[r²SCAN] Zr2HfTiO8 in P1, no. 1: energy of mixing from ZrTiO4 and ZrHfO4 in the Pc structure = 14.48 meV/atom